hexagonal BN, nitrogen–boron complex (N_B–B_N), at the measured lattice, charge -1, spin 1/2, about C1 symmetry, nucleus: B with 2 N at 1.38 to 1.47 Å and 1 B at 1.60 Å, 1.6 Å from the atom with the most spin / hybrid DFT (HSE06) (remark: this charge is never the stable one) / ¹¹B quadrupolar coupling constant C_Q 2.71 MHz / EFG asymmetry parameter η 0.79 / Voronoi spin population of the atom 0.256 electrons / N_s↑ − N_s↓ in the atom's PAW sphere 0.004 electrons / p-projected spin magnetization within the atom's PAW sphere 0.116 electrons